Formula  Symmetry  Theory  Result
monoclinic Na2SrOsCl8 (sodium strontium osmium chloride)  P2/m, no. 10  r²SCAN+rVV10  sizes of spin moments (with spin-orbit coupling, Os) 1.09 μB
tetragonal Cr-Ir-Zn compound CrIr2Zn2  I4/mmm, no. 139  r²SCAN  bulk modulus 194 GPa
tetragonal Ca-Pt-Zn-Ga compound Ca2PtZn3Ga4  P-4m2, no. 115  r²SCAN  mean Bader basin volume (Ca) 14.2 Å³; mean Bader basin volume (Pt) 25.7 Å³; mean Bader basin volume (Zn) 18.3 Å³; mean Bader basin volume (Ga) 19.6 Å³
cubic Ba2LaNbO6 (barium lanthanum niobium oxide)  Fm-3m, no. 225  r²SCAN  elastic constant (C11) 261 GPa; elastic constant (C12) 69.1 GPa; elastic constant (C44) 26.9 GPa